{"compound": "K3(CO3)2", "space_group": "Pnnm", "method": "DFT-r2SCAN", "saturation magnetisation μ_0M_s [T]": 0.063, "spin polarisation at the Fermi level [%]": -100}
{"compound": "La2Cu3", "space_group": "Cmcm", "method": "DFT-r2SCAN", "saturation magnetisation μ_0M_s [T]": 0.027, "spin polarisation at the Fermi level [%]": -10}
{"compound": "Na3Ca2PdO6", "space_group": "C2/m", "method": "DFT-r2SCAN", "saturation magnetisation μ_0M_s [T]": 0.078, "spin polarisation at the Fermi level [%]": -99}
{"compound": "Na5UO6", "space_group": "C2/m", "method": "DFT-r2SCAN", "saturation magnetisation μ_0M_s [T]": 0.075}